DFT results

According to DFT (PBEsol), CdZn4S4Se in I-4m2 has a bulk elastic modulus of 72 GPa.